Calculated properties

## Zr3Tc2Zn(0001) slab (P-3m1, trigonal)
DFT (r2SCAN) results
surface energy: 1.92 J/m2

## D03 TaW3
DFT (r2SCAN) results
energy of formation: -0.09 eV/atom

## Ca4Se3Cl2 (R-3m, rhombohedral)
r2SCAN+rVV10 results
net moment: 0.00 μB/atom

## LiZrGa (P4/nmm, tetragonal)
DFT (r2SCAN) results
energy of formation: -0.37 eV/atom

## Na3BiO4(10-1) slab (P2/c, monoclinic)
DFT (r2SCAN) results
ionization energy: 5.52 eV

## LiBeAs (P4/nmm, tetragonal)
derived from the RPA on a second structure type (on r2SCAN's orbitals) results
absolute RPA energy difference from the half-Heusler form: 61 meV per atom

## clinopyroxene NaGe2VO6
derived from the RPA on the spins' coupling (on r2SCAN+U's orbitals) results
remark: too small to rank the orders
lead of the best antiparallel order over parallel spins by the RPA: 4.9 meV per magnetic atom

## PdSeI (P42/mmc, tetragonal)
r2SCAN+rVV10 results
volume: 26.5 Å³/atom